{"compound": "Cs₂HgU₃S₈", "space_group": "No. 8", "method": "r2SCAN+rVV10", "mean atomic volume [Å^3/atom]": 32.9}
{"compound": "Rb₂PuZrSe₄", "space_group": "No. 10", "method": "r2SCAN+rVV10", "average partial charge on rubidium by Bader partitioning [e]": 0.78, "average partial charge on plutonium by Bader partitioning [e]": 1.63, "average partial charge on zirconium by Bader partitioning [e]": 1.92, "average partial charge on selenium by Bader partitioning [e]": -1.27}
{"compound": "Mn₃Ni₉Ga₄", "space_group": "No. 123", "method": "r2SCAN", "mean Bader basin volume V_Bader of Mn [Å³]": 10.5, "mean Bader basin volume V_Bader of Ni [Å³]": 12.0, "mean Bader basin volume V_Bader of Ga [Å³]": 12.1}
{"compound": "La₂Rh₂Sb", "space_group": "No. 127", "method": "r2SCAN", "absorptive part of the interband relative permittivity at 3 eV": 15, "absorptive part of the interband relative permittivity at 5 eV": 9.1}
{"compound": "Ca₂YAgSe₄", "space_group": "No. 10", "method": "HSE06", "calculated direct band gap [eV]": 2.10, "calculated Eg (with SOC) [eV]": 1.59}
{"compound": "Ca2MnZn3Ge4", "space_group": "P-4m2", "method": "r2SCAN", "3d-projected electron count per Mn site in the occupied bands": 5.6, "EF-referenced center of mass of the occupied Mn 3d partial DOS [eV]": -3.07, "3d-projected electron count per Zn site in the occupied bands": 9.9, "EF-referenced center of mass of the occupied Zn 3d partial DOS [eV]": -7.88, "4s-projected electron count per Ge site in the occupied bands": 1.7, "EF-referenced center of mass of the occupied Ge 4s partial DOS [eV]": -8.71}
{"compound": "PdGa2Br8", "space_group": "C2/m", "method": "r2SCAN+rVV10", "bulk modulus K [GPa]": 11}
{"compound": "RuRh₂Au", "space_group": "No. 123", "method": "r2SCAN", "mean atomic volume [Å^3/atom]": 14.6}
{"compound": "Na₂HgOBr₂", "space_group": "No. 63", "method": "r2SCAN+rVV10", "5d-projected electron count per Hg site in the occupied bands": 9.7, "VBM-referenced center of mass of the occupied Hg 5d partial DOS [eV]": -5.27, "2p-projected electron count per O site in the occupied bands": 5.1, "VBM-referenced center of mass of the occupied O 2p partial DOS [eV]": -2.12, "4p-projected electron count per Br site in the occupied bands": 5.7, "VBM-referenced center of mass of the occupied Br 4p partial DOS [eV]": -0.84}
{"compound": "NaAcTiO₄", "space_group": "No. 129", "method": "HSE06", "calculated direct band gap [eV]": 4.38, "calculated Eg (with SOC) [eV]": 4.08, "calculated direct band gap with SOC [eV]": 4.21}
{"compound": "LaSc3Ni8", "space_group": "P3m1", "method": "r2SCAN", "maximum ρλ over the transport axes [×10⁻¹⁶ Ω m²]": 27.0}
{"compound": "NaTlCdCl6", "space_group": "P-31c", "method": "r2SCAN+rVV10", "mean atomic volume [Å^3/atom]": 25.7}
{"compound": "PbSO₄", "space_group": "No. 62", "method": "r2SCAN", "CB effective mass mn* within the layers [m₀]": 1.2, "conduction-band density-of-states effective mass [m₀]": 3.1, "electron effective density of states (Nc) at 300 K [per cm³]": 1.4e+20, "energy offset of the second conduction band from the first [eV]": 0.00, "hole effective mass mp* [m₀]": 2.3, "effective hole mass in the layer plane [m₀]": 2.4}
{"compound": "LaPd₉In₂", "space_group": "No. 123", "method": "r2SCAN", "absorptive part of the interband relative permittivity at 3 eV": 12, "absorptive part of the interband relative permittivity at 5 eV": 7.4}
{"compound": "MgHfAu₂", "space_group": "No. 123", "method": "r2SCAN", "energy width ΔE of the hyperbolic window [eV]": 0.00, "mean imaginary part of the interband dielectric function from 800 to 2500 nm": 29}
{"compound": "TlLuTe₂", "space_group": "No. 166", "method": "HSE06", "calculated direct band gap [eV]": 2.07, "calculated Eg (with SOC) [eV]": 0.79, "calculated direct band gap with SOC [eV]": 1.80}